{"compound": "CaC2-type SrC₂", "method": "DFT (r2SCAN)", "theoretical band gap [eV]": 2.00}